First-principles data

With GGA-PBE, we obtain for Sc2AsPO8 (space group I-4m2) ([100] axis strained by +3%, remaining dimensions unchanged) a hole mass (harmonic mean over directions) of 3.227 m_e, an energy relative to the unstrained cell of 6.139 meV/atom and a uniaxial stress, positive in tension of 5.588 GPa.

Calculations on Ba2ZnS3 (space group Pnma) (-1.5% (001) biaxial strain) with GGA-PBE yield a hole mass (harmonic mean over directions) of 0.774 m_e, an energy relative to the unstrained cell of 3.238 meV/atom and a mean in-plane stress, positive in tension of -1.218 GPa.

Calculations on Y2GaAl2N5 (space group R3m) with DFT-LDA yield a hole mass (harmonic mean over directions) of 1.851 m_e.

Calculations on PbSc2ZrO6 (space group R32) (under an applied pressure of 8 GPa) with GGA-PBEsol yield a hole mass (harmonic mean over directions) of 2.236 m_e.